Calculated properties

formula, symmetry, system, method, remark, result
SrAg5In, -, "(100) film, about 7 Å thick, with Hg for the outermost Ag", r2SCAN, -, work function φ 3.97 eV
Pt5PdSe12, C2/m, "neutral vacant platinum site (site 2 of 3), supercell size: 36 atoms", rVV10, -, D(E) averaged from about 0.4 eV below to about 0.4 eV above E_F 0.306 states/eV per atom
Ti3Sn, -, "(110)-oriented film, t ≈ 10 Å, outermost Sn atoms replaced with In", PBEsol, -, magnetic moment 0.11 μB/atom
ScBiO3, P2_1/c, "(001) surface plane, 15.0-Å-thick slab", HISS, doubtful: it includes the strain energy of another functional's geometry, surface energy per unit area 0.43 J m-2